| Crystal | Symmetry | Case | Method | Remark | Result |
|---|---|---|---|---|---|
| FeIr$_{2}$Ta | #119 | - | HSE12s | not the ground state | volume 14.7 Å³ per atom |
| ordered WTe$_{1.25}$Se$_{0.75}$ | #8 | - | DFT (LDA) | doubtful: it includes the strain energy of another functional's geometry | formation energy -0.26 eV per atom |
| ScPtPd2 | P4/mmm | - | rev-vdW-DF2 | - | formation energy -0.96 eV per atom |
| Pd2GeSi | Fm-3m | - | DFT-r2SCAN | - | density of states within about 0.2 eV of the Fermi level 0.379 states/eV per atom; mean Fermi velocity 8.680 10⁵ m/s |
| monoclinic indium gallium aluminum phosphide In$_{3}$GaAlP$_{5}$ | Cm, no. 8 | - | PET-OMat-S (machine-learned potential) | - | volume 24.0 Å³ per atom |
| MoNb$_{3}$Ru$_{2}$ | #65 | - | BEEF-vdW | - | density of states within about 0.2 eV of the Fermi level 0.804 states/eV per atom |
| RuPt3 | Pmmm | - | DFT-r2SCAN | - | phonon-limited resistivity at 300 K 14.8 μΩ cm |
| Al$_{3}$AuCa$_{3}$Si$_{2}$ | #189 | - | HSEsol+SOC | - | computed band gap 0.00 eV |
| Sc2GaAl3 | R-3m | - | DFT-PBEsol | - | phonon-limited resistivity at 300 K 20.1 μΩ cm |
| Ba4P2ClBr | P2/m | - | DD-r2SCANH | - | computed band gap 2.48 eV |
| AgCaCu$_{4}$ | #216 | - | WC | - | density of states within about 0.2 eV of the Fermi level 0.483 states/eV per atom |
| ordered Sc$_{0.8}$Ga$_{0.2}$N | #87 | lattice parameters set to Sc$_{4}$InN$_{5}$ values | DFT-PBEsol | - | computed smallest direct gap 1.360 eV |